Computed values

| compound | symmetry | system | method | result |
|---|---|---|---|---|
| SrCaNI | R$\bar{3}$m | (11$\bar{2}$0)-oriented surface, film thickness 3.9 Å | HISS | computed electronic band gap 2.2 eV |
| D022 TiAl$_{3}$ | - | substitutional Mo on the Ti site (Mo$_{Ti}$), site fraction 1/9 | optB88-vdW | electronic DOS in a window of about ±0.4 eV centered on the Fermi energy 0.415 states/eV per atom |